Computed values

r2SCAN + T-matrix and Boltzmann transport predicts that a W dopant on a Ge site in rutile GeO2 (charge +1, 1 unpaired electron, no free-carrier scattering, 1e20 defects/cm³) (remark: this method missed its lab check on dopants that give free carriers; leaves out scattering by the defect's spin or reorientation) has a mean inverse phonon lifetime at 1.5 THz from the defect mass difference alone of 0.46 ns⁻¹, a mean inverse phonon lifetime at 2 THz from the defect mass difference alone of 1.8 ns⁻¹, a mean inverse phonon lifetime at 3 THz from the defect mass difference alone of 22 ns⁻¹, a mean inverse phonon lifetime at 4 THz from the defect mass difference alone of 130 ns⁻¹, a mean inverse phonon lifetime at 6 THz from the defect mass difference alone of 46 ns⁻¹ and a mean inverse phonon lifetime at 8 THz from the defect mass difference alone of 31 ns⁻¹.
HSE06 (partly with r2SCAN force constants) + T-matrix and Boltzmann transport predicts that an Au dopant on a Si site in zinc-blende Ge0.5Si0.5 (ordered model, charge +1, no free-carrier scattering, 1e20 defects/cm³) (remark: the same calculation in r2SCAN missed its lab check on dopants that give free carriers; rough, as its electronic state depends on the k-points; the real, disordered material conducts heat much less well; rough, as an atom is too loosely held to be harmonic; the force constants are rough) has a mean defect scattering rate of 0.5 THz phonons of 13 ns⁻¹, a mean defect scattering rate of 1 THz phonons of 180 ns⁻¹, a mean defect scattering rate of 1.5 THz phonons of 100 ns⁻¹, a mean defect scattering rate of 2 THz phonons of 230 ns⁻¹, a mean defect scattering rate of 3 THz phonons of 100 ns⁻¹ and a mean defect scattering rate of 4 THz phonons of 110 ns⁻¹.